DFT results

1. Ge dangling bond (backed by two Si and one Ge) with added OH near the interface of SiO2 on relaxed Si0.25Ge0.75(001), 1.4 Å into the Si0.25Ge0.75 from interface 1: r2SCAN (remark: one site in one model; the site was built around H, so may be tight; a lower structure may be missing; its depth differs with its charge; not checked against measurements) passivation reaction energy (exothermic negative), exchanging atoms with O2 and H2 gas molecules, Fermi level at mid-gap of Si0.25Ge0.75 -3.16 eV, ΔE_pass for H2O → 1/2 H2 passivation (exothermic < 0), EF at midgap of Si0.25Ge0.75 -0.67 eV
2. regular Si-Si bond with added OH near the interface of SiO2 on Si(001) (model 2), 1.9 Å into the Si from interface 1: HSE06 (remark: one site in one model; a lower structure may be missing; not checked against measurements) passivation reaction energy (negative if exothermic) exchanging atoms with O2 molecules and H2 molecules at a Fermi level at mid-gap of Si -3.38 eV, reaction energy for passivation by H2O with release of 1/2 H2 (EF at Si mid-gap, negative = exothermic) -0.77 eV